LAK ΔSCF on r2SCAN geometries run on In-Ga-O in the amorphous phase (In:Ga at. ratio 2:1), O atom (neighbours In at 2.06 Å (which has 6 O), In at 2.11 Å (5 O), In at 2.13 Å (7 O)), defect-free, melt-quenched sample 3 (remark: not checked against measurements; a learned potential made the glass) finished: O 1s XPS binding energy shift vs. the mean over O atoms in the defect-free film = -0.70 eV